Computed values

layered hexagonal (held flat) GaN with Sr on 8.33% of the cation sites and Sn on 8.33% of the cation sites, stress-free, one quasi-random Ga40Sr4Sn4N48 cell; r2SCAN+rVV10; mean Bader charge of Ga: 1.66 e; mean Bader charge of Sr: 1.42 e; mean Bader charge of Sn: 2.13 e; mean Bader charge of N: -1.68 e